Computed values

| Formula | System | Theory | Remark | Difference in vacancy-mediated diffusion activation energy from Ta self-diffusion, taken as barrier difference less vacancy binding energy [eV] |
|---|---|---|---|---|
| Sn substituted at the Ta position in non-crystalline Ta₄N | averaged over the different sites | PBEsol on r²SCAN geometries | not checked against measurements; a learned potential made the glass; other atoms move most in some hops; some hops don't start from their lowest state; some hops differ from the host atom's; only 2 sites gave a value; sites were chosen for an easy hop of the host's atom | -0.25 |
| Pd on Ta's site in amorphous Ni50Ta50 | mean over sites | DFT (r2SCAN) | this method missed its lab check; a learned potential made the glass; only 2 sites gave a value; sites were chosen for an easy hop of the host's atom | 0.41 |